Simulation summary

(110) rutile VO$_{2}$ surface [No. 136], film thickness 6.4 Å
functional: DFT-HSE06
remark: doubtful
theoretical VBM–CBM gap: 1.91 eV
measured: bulk VO2 (phase not stated): band gap = 0.6 eV (insulating phase)